When MnFe₃B₂ (Fmm2) (double counting: fixed, bands: pbesol, kelvin: 600) is calculated with PBEsol+DMFT at 600 K with a fixed double counting, the magnetic ions' share of the states at the poorer edge of the gap by DMFT, taken as 0 if there is no gap or a wide band sets it is 0.00 %.

We ran r²SCAN on Mn7Co9B4 (Cmmm) and found that its largest atomic moment is 3.38 μB, its magnetisation is 1.33 T, its size of the spin polarisation at Fermi level is 47 % and its lead of parallel spins over the best other order is -31 meV per magnetic atom.

We ran PBEsol on MnTaN (P4/nmm) and found that its volume is 10.7 Å³/atom.

We ran r²SCAN on Tl₄O(CO₃) (P1̄) and found that its calculated least direct gap is 1.71 eV.

We ran r²SCAN+rVV10 on TlFeO₂ (P2₁) and found that its magnetisation with spins free to turn is 0.00 T and its net moment per magnetic atom with spins free to turn is 0.00 μB.

We ran r²SCAN+U on Al₄Mo₆O₁₅ (R3̄c) and found that its largest atomic moment is 1.67 μB and its lead of parallel spins over the best other order is -437 meV per magnetic atom.

We ran r²SCAN+U on NiGaO₃ (P1̄) and found that its volume is 10.2 Å³/atom.

We ran r²SCAN on the (10-1) surface of LiLa3HfTiO9 (P21/c) and found that its surface energy is 1.25 J/m2.

We ran r²SCAN on NiB3 (P21) and found that its volume is 7.7 Å³/atom.

When Ti4Mn2C5As (P63/mmc) is calculated with PBEsol, the largest atomic moment is 1.17 μB, the magnetisation is 0.00 T, the size of the spin polarisation at Fermi level is 0.00 % and the lead of parallel spins over the best other order is -41 meV per magnetic atom.

We ran r²SCAN+rVV10 on BiOS (P2₁/m) (no spin) and found that its density is 7.26 g/cm³ and its cohesive energy is 3.80 eV/atom.

When YCr₂Mo₅O₁₂ (R3) is calculated with r²SCAN+U (remark: the magnetic order is undecided), the magnetic moment is 0.00 μB/atom.

We ran r²SCAN+U fit to orders on Nd₂CoMnO₆ (C2/c) (transition: Curie) and found that its mean-field Curie temperature by the fit to orders is 366 K, its Curie-Weiss temperature by the fit to orders is 365 K, its magnon bandwidth by the fit to orders is 130 meV and its spin-wave stiffness by the fit to orders is 149 meV Å².

When MgSc₃GeN₅ (Pm) is calculated with r²SCAN, the density is 4.29 g/cm³, the energy above competing phases is 79 meV/atom, the cohesive energy is 5.68 eV/atom and the states at Fermi level is 0.03 per eV per atom.

When Ca₂PbSnTeSe₃ (Pmmm) is calculated with r²SCAN+rVV10, the magnetic moment is 0.00 μB/atom.

When CaLa₃Fe₂Ti₂P₂N₆(0 0 1) (P4mm) is calculated with r²SCAN, the surface energy is 0.83 J/m2.

We ran r²SCAN+rVV10 on HgSnAs2 (I-42d) and found that its formation energy is -0.04 eV/atom.

We ran r²SCAN+rVV10 on HoMnPS (P1̄) and found that its formation energy is -1.50 eV/atom.

We ran r²SCAN on vanadyl arsenate (P1) and found that its formation energy is -1.59 eV/atom.

When Sn₂Si (P2₁/c) is calculated with r²SCAN, the magnetic moment is 0.00 μB/atom.

When Y2NiSnSe6 (C2/m) is calculated with r²SCAN+rVV10, the magnetic moment is 0.00 μB/atom.

When zinc titanium nitride (Pmc2₁) is calculated with r²SCAN, the volume is 11.9 Å³/atom.

We ran r²SCAN on Fe3Co2Si2 (P-4m2) and found that its density is 6.90 g/cm³, its energy above competing phases is 109 meV/atom, its cohesive energy is 4.93 eV/atom and its states at Fermi level is 0.43 per eV per atom.

We ran r²SCAN on AlMo₂N₅ (P2/c) and found that its formation energy is -0.45 eV/atom.